Formula  Symmetry  Method  Result
Sr2AgZn3Sn4  P-4m2  r2SCAN  interband ε_2 at 3 eV 19; interband ε_2 at 5 eV 5.2
Ba2Pt4AuGe3  P-4m2  r2SCAN  spectral width of the hyperbolic regime 0.00 eV; average interband contribution to Im(ε) in the 800–2500 nm range 32
Ti3V2Si3  P63/mcm  r2SCAN  spectral width of the hyperbolic regime 0.00 eV; average interband contribution to Im(ε) in the 800–2500 nm range 36
Rb2Cd2TeSe2  C2/m  r²SCAN+rVV10  average Bader charge of Rb 0.80 e; average Bader charge of Cd 0.72 e; average Bader charge of Te -1.02 e; average Bader charge of Se -1.01 e
Sr2Pd4AgGa3  P-4m2  r2SCAN  Drude plasma energy ħΩ_p 4.71 eV; Fermi-surface rms average of v_F 6.08 ×10⁵ m/s; ρ_0λ product 14.1 ×10⁻¹⁶ Ω m²; smallest principal plasma frequency 3.67 eV; maximum plasma frequency 5.15 eV; resistivity scaling figure of merit ρλ for the best axis 11.7 ×10⁻¹⁶ Ω m²
ThPb  I41/amd  r2SCAN  density of electronic states at ε_F 0.86 per eV per atom
MgIr2Si  Fm-3m  r2SCAN  computed E_gap 0.00 eV
HgGaBr  P3m1  r²SCAN+rVV10  DOS(E_F) (with SOC) 0.03 per eV per atom
C4H20Cl4CoN2O4  P-1  r²SCAN+U+rVV10  mean local plus induced spin moment per Co atom 3 Bohr magnetons
SrBiO3  R-3c  r2SCAN  ΔH_f -1.95 eV per atom
Ti2RuCu  P4/mmm  r2SCAN  Ti 3d partial density of states at the Fermi level per eV per Ti atom 1.40; Ru 4d partial density of states at the Fermi level per eV per Ru atom 0.21; Cu 3d partial density of states at the Fermi level per eV per Cu atom 0.28
Ca4Pd3  C2/c  r2SCAN  Pd 4d electron count per atom (filled states) 9.7; barycentre of the filled part of the Pd 4d band referenced to the Fermi energy -2.85 eV
La4YGa5  P4/mmm  r2SCAN  ε_1 at 633 nm -5.9; imaginary permittivity ε″ at 633 nm 26
C13H10Cl2N2PtS  P-1  HSE06  computed minimum vertical gap between the valence and conduction bands 2.31 eV; computed E_gap with SO coupling 2.25 eV; computed minimum direct band gap with spin-orbit coupling 2.28 eV
BaRhSb2  Cmcm  r²SCAN+rVV10  spectral width of the hyperbolic regime 0.00 eV; average interband contribution to Im(ε) in the 800–2500 nm range 24
Nb4Ir5In  P4/mmm  r2SCAN  density of electronic states at ε_F 0.70 per eV per atom